inverse perovskite Sr₃SnO / PBEsol / speed of sound (longitudinal, polycrystalline): 4.486 km/s / shear sound speed (polycrystalline): 2.789 km/s / θD from elastic constants: 307.4 K
Ti₆RuTeSe (space group P6̄2m, hexagonal) / PBEsol / speed of sound (longitudinal, polycrystalline): 5.819 km/s / shear sound speed (polycrystalline): 3.098 km/s / θD from elastic constants: 404.8 K
NbNi2 (space group Fd-3m) / PET-OMat-S (machine-learned potential) / speed of sound (longitudinal, polycrystalline): 5.902 km/s / shear sound speed (polycrystalline): 3.090 km/s / θD from elastic constants: 437.7 K
Ca (space group I4/mmm) / MEAM (force field) (remark: doubtful) / speed of sound (longitudinal, polycrystalline): 4.930 km/s / shear sound speed (polycrystalline): 3.074 km/s / θD from elastic constants: 287.9 K [experiment: Ca (fcc (A1), Fm-3m): longitudinal speed of sound = 4180 m/s (348 K), transverse speed of sound = 2210 m/s (348 K); Ca (fcc, Fm-3m): Debye temperature = 230 K]
Hg3PbTe4 (space group P-43m) / MACE-MPA-0 (machine-learned potential) / speed of sound (longitudinal, polycrystalline): 2.367 km/s / shear sound speed (polycrystalline): 0.581 km/s / θD from elastic constants: 57.62 K
TiMo₃ (space group Fm3̄m, cubic) / PET-OMat-S (machine-learned potential) / speed of sound (longitudinal, polycrystalline): 5.719 km/s / shear sound speed (polycrystalline): 2.537 km/s / θD from elastic constants: 340.3 K
Cr₈Co₆PdPt (space group P2/m, monoclinic) / r2SCAN / speed of sound (longitudinal, polycrystalline): 6.287 km/s / shear sound speed (polycrystalline): 3.465 km/s / θD from elastic constants: 497.9 K
B2 ScRu (space group Pm3̄m, cubic) / PET-OMat-S (machine-learned potential) / speed of sound (longitudinal, polycrystalline): 5.175 km/s / shear sound speed (polycrystalline): 2.463 km/s / θD from elastic constants: 323.6 K
NbSTe (space group F-43m), on the lattice of PtSTe / SevenNet-0 (machine-learned potential) / speed of sound (longitudinal, polycrystalline): 2.989 km/s / shear sound speed (polycrystalline): 1.223 km/s / θD from elastic constants: 142.0 K
Ir₇Sb (space group Fm3̄m, cubic) / GFN1-xTB (tight binding) / speed of sound (longitudinal, polycrystalline): 4.265 km/s / shear sound speed (polycrystalline): 2.468 km/s / θD from elastic constants: 337.1 K
Cs2SnF6 (space group Fm-3m) / PET-MAD-S 1.6+D3(BJ) (machine-learned potential) / speed of sound (longitudinal, polycrystalline): 3.155 km/s / shear sound speed (polycrystalline): 2.058 km/s / θD from elastic constants: 244.2 K
Fr₂PdF₆ (space group Fm3̄m, cubic) / PET-MAD-S 1.6 (machine-learned potential) / speed of sound (longitudinal, polycrystalline): 3.087 km/s / shear sound speed (polycrystalline): 1.699 km/s / θD from elastic constants: 206.6 K
niobium carbide (space group F4̄3m, cubic) / HISS / speed of sound (longitudinal, polycrystalline): 7.491 km/s / shear sound speed (polycrystalline): 3.764 km/s / θD from elastic constants: 524.3 K [experiment: NbC (NaCl type, Fm-3m): Debye temperature = 740 K (from elastic constants)]
Fe₂Pt₇ (space group Fmmm, orthorhombic) / PBEsol / speed of sound (longitudinal, polycrystalline): 4.549 km/s / shear sound speed (polycrystalline): 2.293 km/s / θD from elastic constants: 314.8 K
V₁₂Sn₂SiGe (space group Fm3̄, cubic) / PET-OMat-S (machine-learned potential) / speed of sound (longitudinal, polycrystalline): 5.595 km/s / shear sound speed (polycrystalline): 2.619 km/s / θD from elastic constants: 361.5 K
YPtAu₄ (space group F4̄3m, cubic) / SevenNet-l3i5 (machine-learned potential) / speed of sound (longitudinal, polycrystalline): 3.379 km/s / shear sound speed (polycrystalline): 1.319 km/s / θD from elastic constants: 164.8 K
Ba₃GaO (space group Pm3̄m, cubic) / MACE-MPA-0 (machine-learned potential) / speed of sound (longitudinal, polycrystalline): 3.260 km/s / shear sound speed (polycrystalline): 1.841 km/s / θD from elastic constants: 190.6 K
CrCo₃ (space group Pm3̄m, cubic) / PET-OMat-S (machine-learned potential) / speed of sound (longitudinal, polycrystalline): 5.763 km/s / shear sound speed (polycrystalline): 3.795 km/s / θD from elastic constants: 561.0 K
Al4As3Sb (space group I212121) / MACE-MPA-0+D3(BJ) (machine-learned potential) / speed of sound (longitudinal, polycrystalline): 5.580 km/s / shear sound speed (polycrystalline): 2.848 km/s / θD from elastic constants: 329.4 K
CoPt₃ (space group Pm3̄m, cubic) / EAM (force field) / speed of sound (longitudinal, polycrystalline): 4.514 km/s / shear sound speed (polycrystalline): 2.053 km/s / θD from elastic constants: 286.2 K
Ti₅Ir₃ (space group Im3̄m, cubic) / PET-OMat-S (machine-learned potential) / speed of sound (longitudinal, polycrystalline): 5.061 km/s / shear sound speed (polycrystalline): 2.545 km/s / θD from elastic constants: 342.7 K
Cs₂NbI₆ (space group Fm3̄m, cubic) / PET-OMAD-S (machine-learned potential) / speed of sound (longitudinal, polycrystalline): 2.033 km/s / shear sound speed (polycrystalline): 1.171 km/s / θD from elastic constants: 113.1 K
ZrCo₅ (space group F4̄3m, cubic) / EAM (force field) / speed of sound (longitudinal, polycrystalline): 5.606 km/s / shear sound speed (polycrystalline): 2.750 km/s / θD from elastic constants: 395.4 K
Fe3Pt8 (space group C2/m) / PBEsol / speed of sound (longitudinal, polycrystalline): 4.517 km/s / shear sound speed (polycrystalline): 2.237 km/s / θD from elastic constants: 308.3 K